First-principles data

- rhombohedral Mg2 Pd3 Si1 [R-3m], Bi replacing Si, 1 in every 4 substituted: SCAN+rVV10 (remark: doubtful: it includes the strain energy of another functional's geometry) substitution energy E_sub 1.9 eV
- tetragonal ruthenium(IV) oxide [P4₂/mnm], Mo replacing Ru, 1 in every 8 substituted: HSE06 hybrid DFT substitution energy E_sub -2.6 eV
- tetragonal As2 Mg4 P2 Pb1 [P4/mmm], Ge replacing As (4-fold site), 1 in every 8 substituted: r2SCAN meta-GGA substitution energy E_sub 0.2 eV
- cubic H1 Pd3 Tl1 [Pm-3m], Hg replacing Tl, 1 in every 7 substituted: r2SCAN meta-GGA substitution energy E_sub 0.3 eV
- cubic Nb4 O12 Sr3 [Im-3], Ta replacing Nb, 1 in every 8 substituted: r2SCAN+SOC substitution energy E_sub -0.5 eV
- cubic Sc2O3 [Ia-3], Sr substituting for Sc (site 1 of 2), 1 in 16: DFT-LDA (remark: doubtful: it includes the strain energy of another functional's geometry) substitution energy E_sub 5.1 eV
- chalcopyrite magnesium silicon phosphide, Nb replacing Si, 1 in every 10 substituted: DFT (PBEsol) substitution energy E_sub 1.2 eV
- chalcopyrite CuBSe₂, Hf replacing Cu, 1 in every 8 substituted: PET-OMat-S (machine-learned potential) substitution energy E_sub 2.7 eV
- TaMo3S4Se4, Te substituting for S (site 2 of 4) in a sheet, 1 in 12: DFT (PBEsol) substitution energy E_sub 1.2 eV
- orthorhombic Hf2 Ni1 Si3 [Fmmm], Sn replacing Si (site 1 of 2), 1 in every 18 substituted: r2SCAN meta-GGA substitution energy E_sub 2.3 eV
- trigonal Ir2 Rh7 [P-31m], Fe replacing Ir, 1 in every 6 substituted: r2SCAN meta-GGA substitution energy E_sub -0.2 eV
- monoclinic Hf4 N8 Zr3 [C2/m], W replacing Zr (site 2 of 2), 1 in every 6 substituted: rev-vdW-DF2 (remark: doubtful: it includes the strain energy of another functional's geometry) substitution energy E_sub 3.5 eV
- Sn3Ge4Si5 [Pm], C substituting for Ge (next to 2 Ge and 2 Si), 1 in 8: PET-OMat-S (machine-learned potential) substitution energy E_sub 2.7 eV
- tetragonal Bi2 Br1 Cl1 O2 [P4mm], Pb replacing Bi (site 2 of 2), 1 in every 8 substituted: DFT-LDA substitution energy E_sub 1.3 eV
- monoclinic Nb2 Pd1 S4 Se2 [C2/m], Au replacing Pd, 1 in every 5 substituted: r2SCAN meta-GGA (remark: doubtful: it includes the strain energy of another functional's geometry) substitution energy E_sub 1.1 eV
- monoclinic C2 Hf1 Nb2 [C2/m], Zr replacing Hf, 1 in every 7 substituted: HSE06 hybrid DFT substitution energy E_sub -0.1 eV